Calculated properties

r2SCAN+D3(BJ) run on stannite Cu2CdSiTe4 [I-42m], Ga substituting for Cu, 1 in 8 (remark: doubtful) finished: cell spin magnetic moment = 0.370 μ_B, largest atomic spin magnetic moment = 0.077 μ_B
DFT-r2SCAN run on Ag4Te3SeS2 [Cm] finished: electronic density of states near the Fermi level (within about 0.4 eV) = 0.382 states/eV per atom, ΔE_mix vs. C2/m Ag2Te2S and C2/m Ag2Se2S = -1.159 meV per atom
HISS run on AlCu2Pt [I-4m2], (100) surface, 3.7 Å thin film (remark: doubtful: it includes the strain energy of another functional's geometry) finished: specific surface energy = 1.6 J m⁻²
HSE12s run on NiFe2Mn [P3m1], (11-20) surface, 3.7 Å thin film finished: calculated band-gap energy = 0.0 eV
DFT-PBEsol run on Au8Ni [I4/mmm], (001) surface, 8.0 Å thin film finished: specific surface energy = 1.3 J m⁻²
DFT-PBEsol run on Sc4Ge2O [I4/mmm], (100) surface, 6.2 Å thin film finished: electronic density of states near the Fermi level (within about 0.2 eV) = 1.060 states/eV per atom
BEEF-vdW run on La3ZnO6 [Cmc21], neutral La vacancy (site 1 of 2), 40-atom cell, from the pure elements (remark: doubtful: it includes the strain energy of another functional's geometry) finished: defect formation energy = 12.9 eV
r2SCAN+rVV10 run on RbP2H3O6 [P-1], Si_P (site 2 of 2), substitution level 1/4 finished: cell spin magnetic moment = 1 μ_B, largest atomic spin magnetic moment = 0.119 μ_B
WC run on YPdZn [P-62m], (10-10) surface, 12.5 Å film finished: work function = 2.7 eV
optB88-vdW run on LaBaF5 [C2/c], La_Ba^{0}, supercell of 28 atoms finished: cell spin magnetic moment = 1 μ_B, largest atomic spin magnetic moment = 0.447 μ_B
DFT-r2SCAN run on chalcopyrite SnZnAs2 [I-42d], P_As, substitution level 1/16 finished: unit-cell parameter a = 5.857 Å, c-axis lattice parameter = 11.71 Å, average nearest-neighbor distance at the 4-coordinate dopant site = 2.469 Å, per-atom volume change ΔV/V0 = -0.699 %
DFT-r2SCAN run on Ti10Si7 [P-31m], Al_Si (12-fold site), substitution level 1/14 finished: substitution energy E_sub = 1.2 eV
r2SCAN+D3(BJ) run on Sn2TeS6 [P-31m], 2D sheet, 2-layer slab finished: EA = 5.0 eV
PET-OMat-S (machine-learned potential) run on In2AgSc3 [P-3m1] finished: bulk modulus B0 = 70 GPa
LAK run on PtPdNi2Si2 [P4mm], neutral Si-on-Pt antisite, 24-atom cell, from the pure elements (remark: doubtful: it includes the strain energy of another functional's geometry) finished: defect formation energy = 3.1 eV
AM05 run on MoPAs [C2/m] finished: electronic density of states near the Fermi level (within about 0.4 eV) = 0.322 states/eV per atom